Simulation summary

Crystal & Symmetry & System & lab value & Functional & Computed band-gap energy [eV] \\
\hline
Zn$_2$SiO$_4$ & I-42m, No. 121 & (101) surface, 4.0 Å film & bulk Zn2SiO4 (willemite, R-3): band gap 5.4 eV & DFT-HSE06 & 4.5 \\